First-principles data

Task: estimate the r2SCAN+rVV10 result for the etch step NF3(g) → 2 F (each on 1 W) + NF (on 1 W) (NF3 breaking its N-F bond) on bare tetragonal W2N(001), of the β-Mo2N type (1.46 nm² cell) (remark: not checked against measurements; the surface is metastable, as it has a lower form).
Answer: reaction energy from the separated reactants to the product -8.71 eV

Q: What does rev-vdW-DF2 give for the Langmuir–Hinshelwood step acac(a) + CH₃OH(a) → Hacac(a) + CH₃O(a) over Rh(100) (Hacac: acetylacetone (enol), acac: acetylacetonate) (remark: not checked against measurements)?
A: The reaction energy with each species adsorbed separately is -0.39 eV.

Task: estimate the RPBE//rev-vdW-DF2 result for the reaction H2O2* → 2 OH* on Ir(111) precovered with 2.5 Me-amd per nm² (1.61 nm² cell, Me-amd: N,N'-dimethylacetamidinate) (remark: not checked against measurements).
Answer: reaction energy with each species adsorbed separately -2.00 eV

Q: What does rev-vdW-DF2//r2SCAN+rVV10 give for the ligand transfer F* + SiHCl3 → Cl* + SiHFCl2, which hands Cl to a top Zn atom (originally bonded to 4 F and 1 O) on F-terminated wurtzite ZnO(101̄0) with 11.9 F/nm² (1.34 nm² cell) (remark: not checked against measurements; the ligand ends on another atom; the surface is metastable, as it has a lower form)?
A: The energy change of reaction, separated reactants to products after desorption is -1.01 eV.

Task: estimate the r2SCAN+rVV10//rev-vdW-DF2 result for the reaction Si₂H₆* → SiH₃SiH₂* + H* on Si-terminated NiSi₂(111) precovered with 5.2 CH₂CHCH₂ per nm² (1.15 nm² cell) (remark: not checked against measurements; the surface itself rearranges; the layer rearranges into a lower form than its reference; the layer rearranges into a higher form than its reference, and a lower one may exist; the layer has a lower arrangement that the search missed; the search may have missed a lower arrangement of the layer).
Answer: reaction energy with each species adsorbed separately -0.36 eV

Task: estimate the optB88-vdW//rev-vdW-DF2 result for CH₃CHO(ads) → CH₃CO(ads) + H(ads) on RuAl(110) with mixed Al/Ru termination (remark: not checked against measurements).
Answer: reaction energy with each species adsorbed separately -0.59 eV

Q: What does RPBE//rev-vdW-DF2 give for the reaction SiH4* → SiH3* + H* on Si-terminated CoSi2(111) precovered with 5.4 Co per nm² (1.12 nm² cell) (remark: not checked against measurements; an adsorbed state may be short-lived; it may split as it lands)?
A: The reaction energy with each species adsorbed separately is -0.80 eV.

Q: What does PBE0-D3(BJ) on r2SCAN+rVV10 geometries give for the reaction Si-O + HCl → Si-Cl + H-O of one molecule with one Si-O bond in regular-density glassy SiO₂ (structure created by bond switching) (mean over 3 typical bonds) (remark: the same calculation in r2SCAN+rVV10 missed its lab check on reaction energies; the glass is a bond-switching model; at some sites the attacked bond doesn't fully break)?
A: The energy of the product minus that of the free molecule plus the empty glass is 1.16 eV.